HSEsol run on C15 LaRh₂ finished: net magnetization = 0.00 μ_B/atom
LDA run on corundum-type Cr₂O₃ (remark: in its own antiferromagnetic order) finished: net magnetization = 0.00 μ_B/atom
r2SCAN+rVV10 run on AlB2-type CrB₂ (No. 191) (remark: in its own antiferromagnetic order) finished: net magnetization = 0.00 μ_B/atom
r2SCAN+D3 run on Ru2VGe (Fm-3m) finished: net magnetization = 0.25 μ_B/atom